With HSE06, we obtain for a complex of a Ca-on-Al substitution and an O vacancy in corundum (Al2O3) (charge 0, spin 1/2, about C1 symmetry, nucleus: Al with 5 O at 1.83 to 1.96 Å, with the most spin) (remark: the sign means little, as η is near 1) a ²⁷Al quadrupolar coupling constant of 2.95 MHz and a quadrupolar asymmetry parameter ηQ of 0.93.
Calculations on a complex of a Mg-on-Al substitution and a Mg-on-Al substitution in AlN (charge 0, spin 1, about Cs symmetry, nucleus: Al with 4 N at 1.87 to 1.91 Å, 2.93 Å from the atom with the most spin) with PBEsol on HSE06 geometries yield a ²⁷Al quadrupolar coupling constant of 4.29 MHz and an atomic spin population (Voronoi partitioning) of 0.001 electrons.